Computed values

NaH2PO3Te (Cm, monoclinic) was studied in GGA-PBEsol (remark: without LO-TO splitting), where its highest zone-center phonon frequency equals 2392 cm⁻¹.
Within PBE+rVV10L, VZr (Pm-3m, cubic) (uniaxial [001] strain of +1.2%) is found to have a volume of 18.9 Å³ per atom.
Within RPBE+SOC, Mo3Si (Fm-3m) (on the lattice of Fe3Si) is found to have a density of states within about 0.2 eV of the Fermi level of 0.482 states/eV per atom and a mean Fermi velocity of 6.136 10⁵ m/s.
Within GGA-PBEsol, CoCu (P-6m2) (+1.6% uniaxial strain along [11-20], other dimensions held) is found to have a mean distance to the nearest neighbour of 2.467 Å, a shortest distance from Co to its first shell of neighbours of 2.467 Å and a longest distance from Co to its first shell of neighbours of 2.531 Å.